PBE run on AlGa5Sb6 (P3m1, trigonal) finished: unit cell dimension a = 4.406 Å, lattice parameter c = 21.49 Å
PBEsol run on Ga2InP2As (P3m1, trigonal) finished: unit cell dimension a = 4.002 Å, lattice parameter c = 9.819 Å
r²SCAN+D3(BJ) run on TaHfSe3Te (Pm, monoclinic) finished: unit cell dimension a = 6.336 Å, unit cell dimension b = 3.651 Å, lattice parameter c = 12.78 Å, lattice parameter β (conventional cell) = 90.12 °
PBE run on PtAuSn2 (P-3m1), In substituting for Sn, 1 in 18 finished: unit cell dimension a = 4.286 Å, lattice parameter c = 5.581 Å, average bond length at the dopant site (6 nearest neighbors) = 2.856 Å, relative change in mean atomic volume = -0.158 %
PBEsol run on Ge7C (P3m1), Bi substituting for Ge (site 2 of 7), 14.3% Bi finished: unit cell dimension a = 3.961 Å, lattice parameter c = 13.14 Å, average bond length at the dopant site (4 nearest neighbors) = 2.734 Å, relative change in mean atomic volume = 10.92 %
PBE run on fluorite MgF2 finished: unit cell dimension a = 5.004 Å, density ρ = 3.303 g cm⁻³, ⟨dNN⟩ = 2.167 Å, avg. distance from Mg to its 8 NNs = 2.167 Å [measured: MgF2 (P42/mnm): density 3.2 g/cm³ (polycrystal, hot-pressed)]
r2SCAN run on BiSb3S3Te3, substitutional Mg on the Sb site (site 2 of 3) in a sheet, 1 in 6 finished: unit cell dimension a = 4.145 Å, unit cell dimension b = 7.177 Å, thickness t measured between outermost atomic centres = 6.969 Å, average bond length at the dopant site (6 nearest neighbors) = 2.800 Å, change in the in-plane area per atom = -0.465 %
r²SCAN+D3(BJ) run on Mo2WNbSe8 (P-6m2, hexagonal), substitutional S on the Se site (site 4 of 4), 1 in 24 finished: unit cell dimension a = 3.333 Å, lattice parameter c = 25.87 Å, average bond length at the dopant site (3 nearest neighbors) = 2.414 Å, relative change in mean atomic volume = -0.519 %